According to rev-vdW-DF2, the band of the O-H stretch of weakly hydrogen-bonded OH bonded to Si (the higher in wavenumber of 2 such; one mode per cell) at the reacting site after the step Mg-O-H* + HfCl4 → Mg-O-HfCl3* + HCl (earlier: MgCp2 binds at O-H and loses Cp as CpH, then H2O replaces the grafted group's Cp with OH, releasing CpH) on (101)-oriented alpha-cristobalite SiO<sub>2</sub> with 4.9 Q3 Si-OH surface sites per nm² (A<sub>cell</sub> = 1.6 nm²) (remark: the product may have lower forms) has a mean length of the stretching bonds of 0.974 Å.